ωB97X-D3(BJ) run on transition state of the gas-phase reaction Hf(MeCp)2(CH3)2 + Si(NH2)4 → Hf(MeCp)(CH3)2(NH2) + Si(NH2)3(cyclo[C(CH3)CHCHCHCH]), singlet path; second reactant: a molecular model of an amino group; surface modeled: silicon nitride (remark: another of the model's groups binds in the highest saddle, which may lie too low) finished: imaginary frequency magnitude = 163 cm⁻¹, Hf–N distance for the extra bond between the two reactants = 2.37 Å, Mayer bond index of the additional Hf–N bond joining the two reactants = 0.50, Hirshfeld charge of the first reactant fragment = -0.19 e
LAK on r²SCAN geometries run on amorphous multicomponent oxide with In, Ga and Zn cations in a mole ratio of 2:3:1, Ga atom (bonded to 4 O; 3.51 Å from the defect) at an O vacancy (charge +2; the missing O was bonded to 2 In and 2 Ga; nearest metals Ga at 2.2 Å, In at 2.4 Å, In at 2.5 Å, Ga at 3.0 Å and Ga at 3.3 Å) (remark: such values missed their lab check; a learned potential made the glass) finished: C_Q(⁷¹Ga) = 22.5 MHz
TASK run on B on Si's site near the interface of SiO2 on the polar faces of 4H-SiC, 1.5 Å into the amorphous SiO2 from interface 2, the C face, (000-1), of 4H-SiC against SiO2, at a site bonded to 1 C + 3 O (remark: one site in one model; shallow levels aren't counted) finished: thermodynamically stable charge state with EF at the 4H-SiC valence band maximum = 0.00 e, equilibrium charge state at EF = EC in 4H-SiC = -1 e
r²SCAN ΔSCF on HSE06 geometries run on SiO2 on Si(110), Si atom (bonded to 4 O at 1.59 to 1.63 Å; bonded to the added O; 4.3 Å into the amorphous SiO2 from the interface) at a Si dangling bond (backed by three O) with added OH (charge 0; 4.5 Å into the amorphous SiO2 from the interface) in a stack (remark: atoms' shifts narrowly missed their lab check; one small model of the interface; the frozen core made Si's shifts 12% too large in test molecules) finished: defect-induced shift in the Si 2p binding energy of the same atom = 0.26 eV